Simulation summary

| crystal | symmetry | case | functional | remark | surface formation energy [J/m²] |
|---|---|---|---|---|---|
| V4NiGa | Cmmm | (010) facet, 12.4 Å film | HSE06 | doubtful: it includes the strain energy of another functional's geometry | 3.75 |
| TiNb2V | F-43m | (110) surface, 9.0 Å film | SevenNet-0 (machine-learned potential) | - | 2.26 |
| V2PdAgS4 | P-3m1 | (11-20) facet, 6.2 Å film | r²SCAN+rVV10 | doubtful: it includes the strain energy of another functional's geometry | 1.27 |
| Ti4AuZnC2 | P-6m2 | (11-20) facet, 6.1 Å film | HSE06 | doubtful: it includes the strain energy of another functional's geometry | 2.21 |
| Ti2SnN | R3m | (11-20) facet, 4.6 Å film | LDA | doubtful: it includes the strain energy of another functional's geometry | 1.89 |
| SrY4In5 | P4/mmm | (110) facet, 10.6 Å film | MACE-MPA-0 (machine-learned potential) | - | 0.75 |
| V2Co2Au | P4/mbm | (100) facet, 6.8 Å film | MACE-MPA-0 (machine-learned potential) | - | 2.14 |
| ordered GaAs0.8Sb0.2 | I-4 | (100) facet, 4.5 Å film | PBEsol | - | 0.99 |
| Y3Ir | Pnma | (100) surface, 7.2 Å film | HSE06 | doubtful: it includes the strain energy of another functional's geometry | 1.25 |
| MgCuSb | P63mc | (10-10) facet, 7.5 Å film | HSE06 | doubtful: it includes the strain energy of another functional's geometry | 0.85 |
| AuAg2SiSe4 | I-42m | (100) facet, 14.4 Å film | r²SCAN+SOC | doubtful: it includes the strain energy of another functional's geometry | 0.28 |
| TiNbWAl | P4mm | (110) facet, 4.6 Å film | r²SCAN+D3(BJ)-ATM | - | 2.59 |